Calculated properties

Calculations on a selenium substitutional on chlorine (Se_Cl) in Ag1 Cl2 Li1 [I4̄2d] (site fraction 1/16) with r2SCAN meta-GGA yield a ΔE_sub of 2.28 eV.
Calculations on Nb substituting for Sc in Sc2Hf2Co3 [R-3m] (1 in 8) with r2SCAN meta-GGA yield a ΔE_sub of 0.79 eV.